Computed values

## AlCu (C2/m), randomly distributed substitutional Al on Cu sites, defect-to-lattice-site ratio 3.0:100, corresponding to 6% of the copper positions
DFT (PBEsol) results
root mean square deviation (RMSD) of atomic positions from the lattice sites: 0.06 Å
largest principal strain against the perfect crystal at equal volume (in any cell, uncertain by up to 2 points): 0.7 %

## RuAl (Pm-3m), antisite disorder, long-range order parameter 0.51, where 1 is ordered and 0 random
DFT (PBEsol) results
root mean square deviation (RMSD) of atomic positions from the lattice sites: 0.21 Å
largest principal strain against the perfect crystal at equal volume (in any cell, uncertain by up to 2 points): 1.4 %

## metallic rhodium (Rh) (Fm-3m), randomly located hydrogen interstitial defects (H_i), 2.9 for every 100 atomic sites of the perfect crystal
DFT (PBEsol) results
root mean square deviation (RMSD) of atomic positions from the lattice sites: 0.02 Å
largest principal strain against the perfect crystal at equal volume (in any cell, uncertain by up to 2 points): 0.1 %
average number of rhodium atoms coordinating an interstitial: 6

## titanium trialuminide (Al3Ti) (I4/mmm), randomly distributed Ti vacancies, D0₂₂ structure, 3.1 defects per 100 lattice sites, i.e. 12% of the Ti sublattice
DFT (PBEsol) results
root mean square deviation (RMSD) of atomic positions from the lattice sites: 0.06 Å
largest principal strain against the perfect crystal at equal volume (in any cell, uncertain by up to 2 points): 0.4 %

## Ta2N (P-3m1), randomly placed Mo atoms on Ta sites, 12.1 per 100 lattice sites, or 18% of the Ta sites
DFT (PBEsol) results
remark: a cell changed shape, which a film might not allow
root mean square deviation (RMSD) of atomic positions from the lattice sites: 0.10 Å
largest principal strain against the perfect crystal at equal volume (in any cell, uncertain by up to 2 points): 13.2 %

## titanium disilicide (TiSi2) (Fddd), randomly located carbon interstitial defects (C_i), 6.2 for every 100 atomic sites of the perfect crystal
DFT (PBEsol) results
remark: a cell changed shape, which a film might not allow
root mean square deviation (RMSD) of atomic positions from the lattice sites: 0.16 Å
largest principal strain against the perfect crystal at equal volume (in any cell, uncertain by up to 2 points): 3.1 %
average number of silicon atoms coordinating an interstitial: 3.9
average number of titanium atoms coordinating an interstitial: 0.4

## zirconium(III) nitride (ZrN) (Fm-3m), randomly distributed Zr vacancies, defect-to-lattice-site ratio 2.9:100, corresponding to 6% of the zirconium positions
DFT (PBEsol) results
root mean square deviation (RMSD) of atomic positions from the lattice sites: 0.07 Å
largest principal strain against the perfect crystal at equal volume (in any cell, uncertain by up to 2 points): 0.2 %

## Cu (Fm-3m), randomly placed Al atoms on Cu sites, 2.9 per 100 lattice sites
DFT (PBEsol) results
root mean square deviation (RMSD) of atomic positions from the lattice sites: 0.02 Å
largest principal strain against the perfect crystal at equal volume (in any cell, uncertain by up to 2 points): 0.6 %